Calculated properties

r2SCAN+rVV10 gives the band of the antisymmetric N-C stretch of CH3 bonded to N (one mode per cell) at the reacting site after the step O-H* + SiMe2(NMe2)2 → O-SiMe2(NMe2)* + HNMe2 on hydroxylated m-HfO₂(1̄11) with 2.3 terminal and 2.3 bridging OH groups per nm² (computational cell 1.3 nm² in area) (remark: the product may have lower forms) a mean length of the bonds involved in the stretch of 1.487 Å, a longitudinal Cartesian force constant between the bonded atoms of 16.4 eV/Å² and a portion of the band attributable to the stated motion of 73 %. LAK on r2SCAN geometries predicts that an In atom (bonded to 5 O; 3.47 Å from the defect) at an O vacancy (charge 0; the missing O was bonded to 3 In and 1 Zn; nearest metals In at 2.0 Å, In at 2.2 Å, In at 2.5 Å, Zn at 3.3 Å and In at 3.5 Å) in amorphous In-Zn oxide (In:Zn = 5:1) (remark: such values missed their lab check, which had only other elements; a learned potential made the glass; it may ionize in a larger cell) has a quadrupole coupling constant C_Q of ¹¹⁵In of 277 MHz. r2SCAN meta-GGA predicts that H in an interstitial position complexed with a substitutional Mg impurity at the Al site in corundum (aluminum(III) oxide) (net spin moment: 0 μB for charge 0, 1 μB for charge -1, metastable defect configuration for charge 0) (remark: one charge is never the lowest (negative U); one vibration describes it poorly; from an extrapolated curve; such barriers missed their lab check, and real ones can be far lower) has a classical electron capture barrier at charge 0 from the configuration coordinate diagram of 0.62 eV and a Marcus activation energy for electron capture by the defect in charge state 0 of 0.33 eV. optB88-vdW//rev-vdW-DF2 predicts that the reaction Ru(PhEt)(chd)(g) + 37/2 O2(g) → Ru(s) + 14 CO2(g) + 9 H2O(g) (PhEt: ethylbenzene, chd: 1,3-cyclohexadiene) (remark: this method missed its lab check, putting depositions too far uphill) has an electronic reaction energy ΔEr of -76.84 eV, a ΔG_rxn (200 °C, each gas at 1 bar) of -78.56 eV, a ΔG_rxn (300 °C, each gas at 1 bar) of -79.01 eV and a ΔG_rxn (400 °C, each gas at 1 bar) of -79.46 eV. harmonic transition-state theory on RPBE//rev-vdW-DF2 predicts that the reaction Ti(N(CH3)2)3(Cp)* → Ti(N(CH3)2)2(Cp)* + N(CH3)2* on Si-terminated C54-TiSi2(111) precovered with 13.2 H per nm² (slab area 1.82 × 10⁻¹⁴ cm² per cell) (remark: the surface itself rearranges; the layer rearranges into a lower form than its reference; counts from the reactant's rearranged layer; the top may be too high, as its layer is in a higher form than the reactant's; the search may have missed a lower arrangement of the layer; may include a further rebuilding of the surface; may be too fast, as any rise to the separated fragments isn't counted; the reactant is unbound in this method, so this means little) has a base-10 logarithm of the forward reaction rate constant in s⁻¹ at 200 °C of -4.7, a base-10 logarithm of the forward reaction rate constant in s⁻¹ at 300 °C of -1.9 and a base-10 logarithm of the forward reaction rate constant in s⁻¹ at 400 °C of 0.0. LAK ΔSCF on r2SCAN geometries predicts that an O atom (neighbours Zn at 1.88 Å (which has 4 O), Zn at 1.94 Å (4 O), Zn at 1.97 Å (4 O), Zn at 1.99 Å (4 O)) in amorphous In-Zn oxide (In:Zn = 1:3) (defect-free, quenched sample 6) (remark: not checked against measurements; a learned potential made the glass) has a ΔBE(O 1s) relative to the O mean in the defect-free film of 0.35 eV. dielectric-dependent range-separated hybrid r2SCAN gives NO on S's site in free-standing monolayer 1T-HfS2 a stable charge state at midgap Fermi level of -1 e, a stable charge state, max. of 0.00 e and a most negative stable charge state of -1 e. DD-r2SCAN gives a substitutional Ru impurity at the Ti site in tetragonal strontium titanium trioxide (total magnetic moment 1 μB for q = -1 and 0 μB for q = -2) (remark: depends on the cell's size; may include a distortion of the host itself) a configuration-coordinate difference ΔQ between the q = -1 and q = -2 equilibrium geometries of 1.36 amu^½ Å and a largest shift in atomic position between the relaxed -1 and -2 charge states of 0.06 Å. RPBE//rev-vdW-DF2 gives Rh(acac)3 adsorbed on Rh(211) precovered with 5.6 NH per nm² (1.78 nm² cell, acac: acetylacetonate) (remark: the same calculation in rev-vdW-DF2 missed its lab check on clean surfaces; it binds differently on the clean surface) an adsorption energy difference from the bare surface (positive if weaker) of 0.28 eV. detailed balance with unit sticking on optB88-vdW//rev-vdW-DF2 gives Al(Me-amd)I2/NiAl(110) (Al/Ni termination) (Me-amd: N,N'-dimethylacetamidinate) (remark: the same calculation in rev-vdW-DF2 missed its lab check on binding energies; some starts fell apart, so it may be short-lived) a common logarithm of the desorption rate coefficient k_des in s⁻¹ at 200 °C of 1.7. ωB97M-V/C-PCM//B3LYP-D4 predicts that Si–N bond cleavage in SiF₃-NHSiH₃ (silicon nitride cluster model) via acid hydrolysis with aqueous H₃O⁺ (3 additional explicit H₂O, etchant at 1 mol L⁻¹, associative reaction path) (remark: this method missed its lab check) has a Gibbs free energy of the product complex relative to the separated reactants at 25 °C of -26.6 kJ/mol. LAK on r2SCAN geometries gives an In atom (bonded to 5 O at 2.11 to 2.27 Å) in amorphous In-Ga-Zn-O (In:Ga:Zn = 3:2:1) (no defects, quench #7) (remark: such values missed their lab check, which had only other elements; a learned potential made the glass) a quadrupole coupling constant C_Q of ¹¹⁵In of 173 MHz.